DFT results

RPBE on rescaled rev-vdW-DF2 geometries gives diffusion of F toward the bulk at the Al-terminated θ-CuAl2(001) surface (weakest-bound of 4 F adatoms per supercell (5.5 atoms/nm²), from its preferred subsurface site in the top 2.15 Å to its preferred site 2.15 to 5 Å below the surface, others still adsorbed) (remark: not checked against measurements; not the effective barrier, as the route passes a lower minimum that would trap the atom) an ETS − EIS without zero-point energy of 1.48 eV.
r2SCAN+rVV10 on rescaled rev-vdW-DF2 geometries predicts that diffusion of O toward the bulk at the Ni/Si-terminated NiSi(111) surface (axis convention b < a < c, θ(O) = 1.3 nm⁻², hop from the preferred site 0–2.15 Å deep to the preferred site 2.15–4.3 Å deep) (remark: not checked against measurements; a host atom moved far off its site; metastable, as a structure with a displaced host atom lies over 1 eV lower; the saddle leads to a state with a displaced host atom; not the effective barrier, as the route passes a lower minimum that would trap the atom) has an ETS − EIS without zero-point energy of 0.48 eV.
RPBE on rescaled rev-vdW-DF2 geometries predicts that F diffusing outward at the Ni-terminated δ-phase Ni2Si(100) surface (b shortest, c longest (b < a < c), F layer of 5.7 nm⁻², 3 per cell, least tightly bound atom from its most stable site at depth ≤ 2.15 Å to its most stable site on the surface, with the others still on the surface) (remark: not checked against measurements; the saddle leads to a state with another adatom moved; not the effective barrier, as the route passes a lower minimum that would trap the atom) has an ETS − EIS without zero-point energy of 0.18 eV.
r2SCAN+rVV10 on rescaled rev-vdW-DF2 geometries predicts that migration of atomic oxygen into the Rh(211) stepped surface (1.4 O/nm², most stable site at depth ≤ 2.15 Å → most stable site at 2.15–4.3 Å depth) (remark: not checked against measurements; the slab may have a lower magnetic state; not the effective barrier, as the route passes a lower minimum that would trap the atom) has an ETS − EIS without zero-point energy of 2.25 eV.
RPBE on rescaled rev-vdW-DF2 geometries predicts that P out-diffusion at Si-terminated Mo3Si(110) (1.5 P atoms/nm², from the most stable subsurface site within 2.15 Å of the surface to the most stable surface site) (remark: not checked against measurements; a host atom moved far off its site; metastable, as a structure with a displaced host atom lies lower; the saddle leads to a state with a displaced host atom; not the effective barrier, as the route passes a lower minimum that would trap the atom) has an ETS − EIS without zero-point energy of 0.14 eV.
BEEF-vdW on rescaled rev-vdW-DF2 geometries gives P out-diffusion at the Si-terminated tetragonal WSi2(112) surface (1.2 P atoms/nm², from the lowest-energy site at a depth of 2.15–4.3 Å to the lowest-energy site within 2.15 Å below the surface) (remark: not checked against measurements; metastable, as a structure with a displaced host atom lies over 1 eV lower; the saddle leads to a state with a displaced host atom; not the effective barrier, as the route passes a lower minimum that would trap the atom) an ETS − EIS without zero-point energy of -0.01 eV.
r2SCAN+rVV10 on rescaled rev-vdW-DF2 geometries predicts that inward migration of B at the NbSi2(10-12) surface with Si termination (1.0 B/nm², most stable site at depth ≤ 2.15 Å → most stable site at 2.15–4.3 Å depth) (remark: not checked against measurements; a lower minimum on the outer side makes the barrier from there higher; the saddle leads to a state with a displaced host atom; not the effective barrier, as the route passes a lower minimum that would trap the atom) has an ETS − EIS without zero-point energy of 1.63 eV.
RPBE on rescaled rev-vdW-DF2 geometries predicts that inward migration of H at the RuAl(100) surface with Al termination (weakest-bound of 7 H adatoms per supercell (9.8 atoms/nm²), from its preferred subsurface site in the top 2.15 Å to its preferred site 2.15 to 4.3 Å below the surface, others still adsorbed) (remark: not checked against measurements; not the effective barrier, as the route passes a lower minimum that would trap the atom) has an ETS − EIS without zero-point energy of 0.19 eV.
BEEF-vdW on rescaled rev-vdW-DF2 geometries gives outward diffusion of B at the Si-terminated C49-TiSi2(021) surface (axes a < c < b, 1.2 B atoms/nm², from its most stable site up to 2.37 Å deep to that on the surface) (remark: not checked against measurements; the real surface would probably be partly covered by its own adatoms; metastable, as a structure with a displaced host atom lies lower; the saddle leads to a state with a displaced host atom; not the effective barrier, as the route passes a lower minimum that would trap the atom) an ETS − EIS without zero-point energy of 0.21 eV.
RPBE on rescaled rev-vdW-DF2 geometries predicts that outward diffusion of N at the Si-terminated hexagonal MoSi2(10-11) surface (the most weakly bound atom of an adsorbed layer of 5.6 N atoms/nm² (4 per cell), with the others left on the surface, from its most stable site up to 2.15 Å deep to that on the surface) (remark: not checked against measurements; the layer reconstructs the surface, and other reconstructions may be lower; metastable, as a structure with another adatom moved lies lower; a whole plane shifted sideways, so it may depend on the slab's size; a lower route may have been missed; the saddle leads to a state with another adatom moved; not the effective barrier, as the route passes a lower minimum that would trap the atom) has an ETS − EIS without zero-point energy of 0.36 eV.
rev-vdW-DF2 gives inward migration of F at the ScSi(010) surface with Sc termination (axes c < a < b, 1.7 F atoms/nm², from its most stable site up to 2.15 Å deep to that 2.15 to 4.3 Å deep) (remark: not checked against measurements; run without spin, though it may be magnetic; metastable, as a structure with a displaced host atom lies lower; not the effective barrier, as the route passes a lower minimum that would trap the atom) an ETS − EIS without zero-point energy of 0.03 eV.